Q: What does hybrid DFT (HSE06) give for orthorhombic SnSi2 (Imma) (ε_biax = -1.5% in the (001) plane)?
A: The theoretical E_gap is 0.00 eV.

Task: estimate the DFT (PBEsol) result for tetragonal ZnCuSr2N (P4/mmm).
Answer: resistivity–mean free path product in the basal plane 18.87 10⁻¹⁶ Ω m², c-axis resistivity–mean free path product 7.828 10⁻¹⁶ Ω m², Poisson's ratio νH in the Hill approximation 0.293, polycrystalline longitudinal sound velocity 4.338 km/s, vt (polycrystal) 2.348 km/s and Debye temperature (elastic) 282.6 K